DFT results

- lithium tin bismuth telluride LiSn3BiTe5 in R3m, (11-20) surface plane, 8.8 Å thick: r²SCAN ionization potential 4.70 eV
- K2SBr6 in Fm-3m: WC (remark: doubtful) hole conductivity effective mass (directional harmonic mean) 0.931 mₑ